Al2 Co3 Cu2(11$\bar{2}$0) slab (space group No. 160), thickness t = 3.9 Å; DFT (PBEsol); surface formation energy: 1.85 J m-2
Pd1 Rh3(110) slab (space group No. 123), thickness t = 5.7 Å; HSE06 hybrid DFT (remark: doubtful: it includes the strain energy of another functional's geometry); surface formation energy: 2.24 J m-2
La4GeSb (space group P21/m), (001) surface, 8.6 Å film; DFT-LDA (remark: doubtful: it includes the strain energy of another functional's geometry); surface formation energy: 1.02 J m-2
Mg3Y3PtGa2 (space group P31m); optPBE-vdW; density of electronic states g(E) within roughly 0.4 eV on either side of the Fermi level: 0.742 states/eV per atom